compound & space group & functional & largest lasting moment of a d shell in the paramagnet [μB] & largest instantaneous moment of a d shell [μB] \\
\hline
MnAg$_5$Al & P4/mmm, no. 123 & PBEsol+DMFT & 3.851 & 3.907 \\